First-principles data

Na$_2$SrMnP$_2$O$_8$ (space group P$\bar{3}$m1, No. 164) (with the lattice vectors of Na$_2$BaMnP$_2$O$_8$) was studied in r2SCAN meta-GGA, where its calculated band gap equals 3.6 eV.

TaVO$_4$ (space group Pmc2$_1$, No. 26) was studied in HSEsol (remark: doubtful), where its calculated band gap equals 2.6 eV.

Within DFT (PBEsol), D019 Fe$_3$Ga (under biaxial strain of -3% in the (0001) plane) is found to have a calculated band gap of 0.0 eV.

Within OFR2, Y$_6$As$_2$Sb$_3$Bi (space group C2/m, No. 12) is found to have a calculated band gap of 0.0 eV.